Calculated properties

[sX-LDA] ScInGa2N4 in R-3m, +2.4% biaxial strain in the (0001) plane: computed smallest direct gap = 2.266 eV
[PBEsol+D3(BJ)] KLiO in Cmce, +2.25% shear strain between [100] and [010]: computed smallest direct gap = 2.607 eV
[DSH] Pb4Cd2Se5Te in P-3m1, +1.5% biaxial strain in the (0001) plane, other dimensions held: computed smallest direct gap = 0.799 eV
[B3LYP+SOC] Ge₅Si₃ in No. 8, (010) in-plane biaxial strain of -2%: computed smallest direct gap = 1.353 eV, energy relative to the unstrained cell = 10.29 meV/atom, mean in-plane stress, positive in tension = -3.769 GPa
[MGGAC] zinc-blende GaN in No. 216, applied [110]–[001] shear of +1.5%: computed smallest direct gap = 2.406 eV [observed: unstrained GaN (zincblende, F-43m): band gap 3.23 eV (298 K)]
[LDA] HfPt₂Se₅Te in No. 8: computed smallest direct gap = 0.486 eV
[r²SCAN] CsNO₃ in No. 59, (100) in-plane biaxial strain of -1%: computed smallest direct gap = 3.728 eV
[EV93] Zn4Si3GeN8 in P1, at 1.5 GPa: computed smallest direct gap = 3.494 eV
[PBEsol] NaSrInF₆ in No. 149 (remark: doubtful: two programs disagree under PBEsol): computed smallest direct gap = 5.569 eV
[vdW-DF-cx] B2NP in I-42d: computed smallest direct gap = 2.348 eV
[SOGGA11-X] ZnPbSn2P3Sb in P1, -0.5% biaxial strain in the (100) plane: computed smallest direct gap = 2.520 eV
[HSE06] Ce₂N₂Se in No. 164: computed smallest direct gap = 1.961 eV
[HLE17] Al₂PBi in No. 122, under uniaxial strain of -3% in the [001] direction: computed smallest direct gap = 1.322 eV
[optB86b-vdW] Pb2MgSnTe4 in R3m: computed smallest direct gap = 0.594 eV
[BLYP+D3] ZnAs in Pbca, at 8 GPa (remark: doubtful): computed smallest direct gap = 1.062 eV
[ωB97X] Mg₂GeS₄ in No. 227: computed smallest direct gap = 5.945 eV